{"formula": "LaIrRhPt₃", "sg": "Imma", "xc": "vdW-DF-cx", "average DOS within approximately ±0.4 eV of the Fermi level [states/eV per atom]": 0.780}
{"formula": "WReS₂Te₂", "sg": "Cm", "xc": "rVV10", "average DOS within approximately ±0.4 eV of the Fermi level [states/eV per atom]": 0.240}